First-principles data

compound, case, method, remark, result
amorphous In-Ga oxide (In:Ga = 1:2), "In atom (bonded to 5 O; 2.55 Å from the defect) at an O vacancy with one H 3.6 Å away (charge -1; as H on metal; the missing O was bonded to 1 In and 2 Ga; the metals nearest to the vacant site are In at 1.5 Å, Ga at 1.7 Å, In at 2.5 Å, Ga at 3.0 Å and Ga at 3.3 Å)", r2SCAN, "such values missed their lab check, which had only other elements; a learned potential made the glass; metals trap two of the electrons, and in HSE06 such forms are almost never as stable as charge +1; the sign means little, as η is near 1", ¹¹⁵In C_Q 300 MHz; asymmetry parameter of the nuclear quadrupole interaction 0.95
amorphous ternary oxide containing indium and zinc in a mole ratio of 1 to 1, "In atom (bonded to 5 O at 2.08 to 2.34 Å), defect-free, melt-quenched sample 7", HSE06 on r2SCAN geometries, "such values missed their lab check, which had only other elements; a learned potential made the glass", ¹¹⁵In C_Q -186 MHz
amorphous ternary oxide containing indium and gallium in a mole ratio of 1 to 1, "In atom (bonded to 5 O at 2.04 to 2.24 Å), defect-free, melt-quenched sample 6", HSE06 on r2SCAN geometries, "such values missed their lab check, which had only other elements; a learned potential made the glass", ¹¹⁵In C_Q 330 MHz
amorphous In-Ga-Zn oxide (In:Ga:Zn = 3:2:1), "In atom (bonded to 5 O; 3.91 Å from the defect) at an O vacancy holding two H (charge 0; as two H on metals; the missing O was bonded to 1 In, 1 Ga and 1 Zn; nearest metals Ga at 1.8 Å, Zn at 1.9 Å, In at 2.2 Å, Ga at 3.2 Å and Ga at 3.5 Å)", r2SCAN, "such values missed their lab check, which had only other elements; a learned potential made the glass", ¹¹⁵In C_Q -154 MHz; asymmetry parameter of the nuclear quadrupole interaction 0.19
amorphous In-Ga oxide (In:Ga = 2:1), "In atom (bonded to 5 O; to 6 O without the defect; 2.35 Å from the defect) at an O vacancy holding one H (charge -1; as H on metal; the missing O was bonded to 2 In and 1 Ga; nearest metals Ga at 1.9 Å, In at 2.1 Å, In at 2.3 Å, In at 3.2 Å and Ga at 3.3 Å)", r2SCAN, "such values missed their lab check, which had only other elements; a learned potential made the glass; metals trap two of the electrons, and in HSE06 such forms are almost never as stable as charge +1", ¹¹⁵In C_Q 187 MHz; asymmetry parameter of the nuclear quadrupole interaction 0.88
amorphous In-Zn oxide (In:Zn = 5:1), "In atom (bonded to 6 O; 3.97 Å from the defect) at an O vacancy holding one H (charge +1; as H on metal; the missing O was bonded to 3 In and 1 Zn; nearest metals In at 2.1 Å, In at 2.2 Å, In at 2.6 Å, Zn at 3.3 Å and In at 3.4 Å)", r2SCAN, "such values missed their lab check, which had only other elements; a learned potential made the glass", ¹¹⁵In C_Q -305 MHz; asymmetry parameter of the nuclear quadrupole interaction 0.20
"amorphous multicomponent oxide with In, Ga and Zn cations in a mole ratio of 3:1:1", "In atom (bonded to 5 O; 3.05 Å from the defect) at interstitial H (charge -1; as H on metal; nearest metals Zn at 1.9 Å, In at 1.9 Å, In at 2.1 Å, In at 3.1 Å and In at 3.2 Å)", r2SCAN, "such values missed their lab check, which had only other elements; a learned potential made the glass; usually not the lowest form at this charge; includes a lasting rearrangement of the glass", ¹¹⁵In C_Q -273 MHz; asymmetry parameter of the nuclear quadrupole interaction 0.26
amorphous ternary oxide containing indium and zinc in a mole ratio of 2 to 1, "In atom (neighbours O at 2.02, 2.08, 2.16 and 2.18 Å; H at 1.85 Å; nearest metal In at 3.17 Å; 1.85 Å from the defect) at an O vacancy with one H 3.1 Å away (charge -1; as H on metal; the missing O was bonded to 3 In; the metals nearest to the vacant site are In at 1.5 Å, In at 2.1 Å, In at 2.4 Å, Zn at 2.4 Å and In at 3.6 Å)", LAK on r2SCAN geometries, "such values missed their lab check, which had only other elements; a learned potential made the glass; it may ionize in a larger cell; metals trap two of the electrons, and in HSE06 such forms are almost never as stable as charge +1; includes a lasting rearrangement of the glass", ¹¹⁵In C_Q 216 MHz; asymmetry parameter of the nuclear quadrupole interaction 0.71
"amorphous multicomponent oxide with In, Ga and Zn cations in a mole ratio of 3:1:2", "In atom (bonded to 5 O; 2.69 Å from the defect) at an O vacancy holding one H (charge +1; as H on metal; the missing O was bonded to 3 In and 1 Ga; nearest metals Ga at 1.9 Å, In at 2.2 Å, In at 2.3 Å, In at 2.7 Å and Zn at 3.0 Å)", r2SCAN, "such values missed their lab check, which had only other elements; a learned potential made the glass", ¹¹⁵In C_Q 147 MHz; asymmetry parameter of the nuclear quadrupole interaction 0.69
In2O3 (amorphous), "In atom (bonded to 6 O; 2.90 Å from the defect) at two interstitial H from a split H2 (charge 0; as one H on metal and a hydroxyl; the metals nearest to either H are In at 1.7 Å, In at 2.7 Å, In at 2.8 Å, In at 2.9 Å and In at 3.2 Å)", HSE06 on r2SCAN geometries, "such values missed their lab check, which had only other elements; a learned potential made the glass; includes a lasting rearrangement of the glass", ¹¹⁵In C_Q 166 MHz
"amorphous multicomponent oxide with In, Ga and Zn cations in a mole ratio of 2:1:1", "In atom (neighbours O at 2.14, 2.16, 2.16, 2.18 and 2.20 Å; H at 1.92 Å; nearest metal Zn at 2.86 Å; 1.92 Å from the defect) at an O vacancy holding one H (charge +1; as H on metal; the missing O was bonded to 3 In and 1 Zn; nearest metals In at 2.0 Å, Zn at 2.0 Å, In at 2.3 Å, In at 2.4 Å and Ga at 3.2 Å)", r2SCAN, "such values missed their lab check, which had only other elements; a learned potential made the glass; the sign means little, as η is near 1", ¹¹⁵In C_Q 111 MHz; asymmetry parameter of the nuclear quadrupole interaction 0.97
"amorphous multicomponent oxide with In, Ga and Zn cations in a mole ratio of 2:3:1", "In atom (bonded to 5 O; to 6 O without the defect; 3.97 Å from the defect) at an O vacancy holding two H (charge 0; as two H on metals; the missing O was bonded to 1 In, 2 Ga and 1 Zn; nearest metals Ga at 2.0 Å, Ga at 2.2 Å, In at 2.3 Å, Zn at 2.8 Å and Ga at 3.4 Å)", LAK on r2SCAN geometries, "such values missed their lab check, which had only other elements; a learned potential made the glass; the sign means little, as η is near 1", ¹¹⁵In C_Q 292 MHz
"amorphous multicomponent oxide with In, Ga and Zn cations in a mole ratio of 5:1:3", "In atom (bonded to 6 O at 2.09 to 2.26 Å), defect-free, melt-quenched sample 5", HSE06 on r2SCAN geometries, "such values missed their lab check, which had only other elements; a learned potential made the glass", ¹¹⁵In C_Q -141 MHz
amorphous In-Ga-Zn oxide (In:Ga:Zn = 2:1:2), "In atom (bonded to 5 O; to 6 O without the defect; 3.45 Å from the defect) at interstitial H (charge -1; as a hydroxyl; nearest metals Zn at 2.5 Å, In at 2.8 Å, In at 3.0 Å, In at 3.1 Å and Zn at 3.2 Å)", HSE06 on r2SCAN geometries, "such values missed their lab check, which had only other elements; a learned potential made the glass; metals trap two of the electrons, and in HSE06 such forms are almost never as stable as charge +1", ¹¹⁵In C_Q 171 MHz
amorphous ternary oxide containing indium and zinc in a mole ratio of 1 to 2, "In atom (bonded to 4 O and 1 H; to 5 O without the defect; 1.84 Å from the defect) at an O vacancy with one H 2.6 Å away (charge -1; as H on metal; the missing O was bonded to 2 In and 1 Zn; the metals nearest to the vacant site are Zn at 1.7 Å, In at 1.7 Å, In at 1.9 Å, In at 3.2 Å and Zn at 3.7 Å)", LAK on r2SCAN geometries, "such values missed their lab check, which had only other elements; a learned potential made the glass; metals trap two of the electrons, and in HSE06 such forms are almost never as stable as charge +1", ¹¹⁵In C_Q -189 MHz
"amorphous multicomponent oxide with In, Ga and Zn cations in a mole ratio of 10:1:1", "In atom (bonded to 6 O; 3.49 Å from the defect) at an O vacancy holding two H (charge +2; as one H on metal and a hydroxyl; the missing O was bonded to 2 In and 1 Ga; nearest metals Ga at 1.8 Å, In at 2.0 Å, In at 2.3 Å, In at 3.2 Å and In at 3.5 Å)", LAK on r2SCAN geometries, "such values missed their lab check, which had only other elements; a learned potential made the glass; the sign means little, as η is near 1", ¹¹⁵In C_Q -191 MHz